cubic cobalt disilicide (space group Fm$\bar{3}$m), fluorite-type structure, in tension along [211], other stresses relaxed / r²SCAN (remark: past the first instability in r2SCAN) / min. Si-Si distance at max. stress (neighbors defined at zero strain): 2.49 Å / d$_{max}$(Si–Si) at peak stress over the neighbour pairs of the undeformed lattice: 3.49 Å / d$_{min}$(Co–Si) at peak stress (neighbor pairs of the unstrained lattice): 2.28 Å / longest Co-Si distance at maximum stress among pairs that are neighbours in the undeformed lattice: 2.63 Å